Crystal & System & Theory & Remark & Result \\
\hline
a free-standing (11-20) film of 10 cation layers cut from wurtzite (P63mc) ZnO & with 1 × (3 O replaced by 2 N) on each face per 29 Å² cell & r²SCAN+rVV10 & not checked against measurements & mean cation–anion bond length in cation layer 1 (numbered from the surface, average of the two faces) 1.796 angstrom; mean cation–anion bond length in cation layer 2 (numbered from the surface, average of the two faces) 1.933 angstrom; mean cation–anion bond length in cation layer 3 (numbered from the surface, average of the two faces) 1.985 angstrom; mean cation–anion bond length in cation layer 4 (numbered from the surface, average of the two faces) 1.971 angstrom; mean cation–anion bond length in cation layer 5 (numbered from the surface, average of the two faces) 1.969 angstrom \\
free-standing (210) slab of antipolar orthorhombic (Pbca) HfO$_{2}$ with 5 cation layers & indices defined for lattice constants 10.0, 5.2, 5.0 Å, nothing adsorbed & r²SCAN+rVV10 & not checked against measurements & mean cation–anion bond length in cation layer 1 (numbered from the higher-vacuum-level side) 2.040 angstrom; mean cation–anion bond length in cation layer 2 (numbered from the higher-vacuum-level side) 2.135 angstrom; mean cation–anion bond length in cation layer 3 (numbered from the higher-vacuum-level side) 2.129 angstrom; mean cation–anion bond length in cation layer 4 (numbered from the higher-vacuum-level side) 2.128 angstrom; mean cation–anion bond length in cation layer 5 (numbered from the higher-vacuum-level side) 2.061 angstrom \\
unsupported 5-cation-layer Hf$_{0.5}$Zr$_{0.5}$O$_{2}$ (111) slab cleaved from the centrosymmetric orthorhombic Pbcn phase & indexing cell: 4.9 × 5.7 × 5.2 Å, cation order: alternating Hf/Zr planes, H$_{2}$O coverage: 4 per 48 Å² cell on each face & r²SCAN+rVV10 & not checked against measurements; some molecules are loosely bound and turn easily; sensitive to the arrangement of H & mean cation–anion bond length in cation layer 1 (numbered from the higher-vacuum-level side) 2.086 angstrom; mean cation–anion bond length in cation layer 2 (numbered from the higher-vacuum-level side) 2.088 angstrom; mean cation–anion bond length in cation layer 3 (numbered from the higher-vacuum-level side) 2.089 angstrom; mean cation–anion bond length in cation layer 4 (numbered from the higher-vacuum-level side) 2.088 angstrom; mean cation–anion bond length in cation layer 5 (numbered from the higher-vacuum-level side) 2.087 angstrom \\
m-ZrO$_{2}$ (100) slab in vacuum (P21/c, 6 cation layers) & HF coverage of 1 per 28 Å² on each side & r²SCAN+rVV10 & not checked against measurements & mean cation–anion bond length in cation layer 1 (numbered from the surface, average of the two faces) 2.103 angstrom; mean cation–anion bond length in cation layer 2 (numbered from the surface, average of the two faces) 2.142 angstrom; mean cation–anion bond length in cation layer 3 (numbered from the surface, average of the two faces) 2.143 angstrom \\